At the DFT-LDA level, an α-In2Se3-type monolayer of In2S3 (at -4% biaxial strain, uniform polarization reversal at fixed lattice) (remark: not checked against measurements; rough) shows a barrier out of a deeper well on the path of 168 meV per 5-atom cell.